HSE06 hybrid DFT run on an O vacancy with added NH near the interface of amorphous Al2O3 on amorphous InGaZnO4, 2.0 Å into the amorphous Al2O3 from interface 1 (remark: one site in one model; the glass itself may hold the carrier; includes a wider rearrangement of the stack; this method missed its lab check) finished: transition level above valence band of amorphous InGaZnO4 (+2/0) = 1.73 eV
TASK run on V_O near the a-HfO₂/a-InGaZnO₄ interface, site in the amorphous InGaZnO₄ film, 4.0 Å off interface 1, CN = 3 (Ga) (remark: one site in one model; the glass itself may hold the carrier; includes a wider rearrangement of the stack; not converged with the cell's size; a lower structure may be missing; the same calculation in HSE06 missed its lab check) finished: transition level above valence band of amorphous InGaZnO4 (+2/0) = 2.06 eV
TASK run on interstitial H near a-SiO₂ on a-InGaZnO₄, model 2, host a-InGaZnO₄, depth from interface 2: 0.8 Å, bonded neighbors: 1 O at q = +1, 1 Ga and 1 In at q = -1 (remark: one site in one model; one charge is only metastable; the glass itself may hold the carrier; its depth differs with its charge; the same calculation in HSE06 missed its lab check) finished: transition level above valence band of amorphous InGaZnO4 (+1/-1) = 2.62 eV